Crystal; Symmetry; System; Functional; Theoretical band gap [eV]
ordered ScNbSn0.5Ge0.5; Imma; -; r²SCAN+rVV10; 0.00
LaCuO2; P6_3/mmc; +1% (0001) biaxial strain, out-of-plane dimension fixed; PBEsol+D3(BJ); 2.39
Ti4InN2S; P-6m2; -; MS0; 0.00
FrTl2Cl3; I4/mmm; -; hybrid DFT (HSE06); 4.10